First-principles data

NaIrCdH$_{6}$ in #216 by DFT (r2SCAN) -> calculated least direct gap 4.20 eV
AgZn2InS4 in I-4 by hybrid DFT (HSE06) -> calculated least direct gap 2.10 eV, calculated band gap with spin-orbit coupling 2.09 eV, density 4.51 g/cm³, energy above competing phases 13 meV/atom; vs measured: Ag0.5In0.5ZnS2 (alloy): optical gap = 1.95 eV (solid solution of ZnS and AgInS2)